According to transition-state theory on HSE06-D3(BJ)//r2SCAN+rVV10, the reaction [C4H7O2]* + Mo(CO)6 → [C4H7O2]Mo(CO)5* + CO at a full inhibitor layer of butanoic acid (bound by nPrCOOH + OH* → C4H7O2* + H2O; 4.5 per nm²) on amorphous Al2O3 with 7.2 OH/nm² (10 Pa gas pressure, 1.11 nm² cell) (remark: not checked against measurements; one patch of a glass that a learned potential made; the slab has a lower form; with estimated vibrations) has a log10 of the net turnover frequency in s⁻¹ at 150 °C, neglecting competing reactions of -15.4, a log10 of the net turnover frequency in s⁻¹ at 250 °C, neglecting competing reactions of -12.5 and a log10 of the net turnover frequency in s⁻¹ at 350 °C, neglecting competing reactions of -10.5.

At the transition-state theory on rev-vdW-DF2//r2SCAN+rVV10 level, the reaction Hf(NMe2)4 → Hf(NMe2)3* + NMe2* (Hf(NMe2)4 = tetrakis(dimethylamido)hafnium) at a full inhibitor layer of diethyl sulfide (bound by Et2S → C4H9S* + ½ H2; 2.7 per nm²) on bare Cu(111) surface (10 Pa gas pressure, 1.48 nm² cell) (remark: not checked against measurements; a product has no bond to the surface, and might desorb; from a constrained structure, not a true saddle; the inhibitors move aside, over an unknown barrier; the product can fall back, so it assumes a further step that takes 1 s; with estimated vibrations) shows a log10 of the net turnover frequency in s⁻¹ at 150 °C, neglecting competing reactions of -24.1, a log10 of the net turnover frequency in s⁻¹ at 250 °C, neglecting competing reactions of -23.0 and a log10 of the net turnover frequency in s⁻¹ at 350 °C, neglecting competing reactions of -22.3.